Simulation summary

HISS predicts that hydrogen interstitial in melt-quenched amorphous InGaZnO₄ (3 K/ps) (168-atom supercell, sample 7) (remark: a learned potential made the glass; not checked against measurements) has a position of the (+1/-1) defect level below the bottom of the conduction band (energetically most favourable site for each charge, hydride centres only at -1) of -0.34 eV and an E_C − ε(+1/-1) with each charge state at its lowest-energy site of -0.12 eV.